{"formula": "La2RhZn2", "sg": "C2/m", "xc": "r2SCAN", "La 5d partial density of states at the Fermi level per eV per La atom": 1.07, "La 4f partial density of states at the Fermi level per eV per La atom": 0.10, "Rh 4d partial density of states at the Fermi level per eV per Rh atom": 0.26, "Zn 3d partial density of states at the Fermi level per eV per Zn atom": 0.010}